Calculated properties

Task: estimate the r2SCAN+rVV10 result for BeAu2O4 (I41/amd).
Answer: volume 12 Å³/atom

Q: What does r2SCAN give for La1 Pd1 Sb1 (P6₃mc)?
A: The formation energy is -1.3 eV/atom.

Task: estimate the r2SCAN+rVV10 result for Li1 Mg1 Sb1 (P6₃mc).
Answer: theoretical band gap 1.5 eV

Q: What does optB86b-vdW give for GaOCl (Pca21)?
A: The theoretical band gap is 2.7 eV.

Q: What does HSE06 give for I6 Pt1 Sn1 (R-3)?
A: The theoretical band gap is 0.6 eV.

Q: What does r2SCAN give for Ag4 Bi2 Cr16 O56 Pb1 Sr1 (I4)?
A: The net magnetic moment is 0.0 μB/atom.

Task: estimate the PBEsol result for NiCu35Ge4 (Pmm2).
Answer: shear modulus 52 GPa and Young's modulus 140 GPa

Q: What does r2SCAN+U+rVV10 give for the (100) O5 Ta1 V1 surface (P2₁/c)?
A: The surface energy is 0.8 J/m2.

Task: estimate the PBEsol result for the (001) surface of TiV4RuAg2 (P4/nmm).
Answer: surface energy 1.1 J/m2

Task: estimate the PBEsol result for Ga1 S4 Th1 Y4 (I4/m).
Answer: bulk modulus 95 GPa

Task: estimate the r2SCAN result for cesium calcium phosphate (I-4).
Answer: density 3.06 g/cm³, energy above competing phases 106 meV/atom and cohesive energy 5.24 eV/atom

Task: estimate the r2SCAN+rVV10 result for HfSe3 (P21/m).
Answer: density 7.30 g/cm³, energy above competing phases -14 meV/atom and cohesive energy 4.88 eV/atom

Q: What does HSE06 give for Mg15Ga4O21 (Cm)?
A: The net magnetic moment is 0.0 μB/atom.

Task: estimate the r2SCAN result for the (31-1) C3 Hf2 N3 Ta1 Zr3 surface (P2/m).
Answer: surface energy 1.7 J/m2

Q: What does r2SCAN give for α-copper niobate?
A: The shear modulus is 59 GPa and the Young's modulus is 153 GPa.

Q: What does r2SCAN give for Al4 Ba1 O7 (Pnma)?
A: The depth of the self-trapped hole's level is 2.72 eV and the hole self-trapping energy is 1.15 eV.